wurtzite GaN in P63mc, Mo on Ga's site, charge +2, spin 1/2, about Cs symmetry, nucleus: Ga with 4 N at 1.92 to 2.01 Å, 3.26 Å from the atom with the most spin, mean of 2 alike by DFT-HSE06 (remark: the isotropic part lacks core polarization) → principal ⁶⁹Ga hyperfine value (smallest in size) 60.9 MHz, principal ⁶⁹Ga hyperfine value (middle in size) 61.4 MHz, principal ⁶⁹Ga hyperfine value (largest in size) 76.1 MHz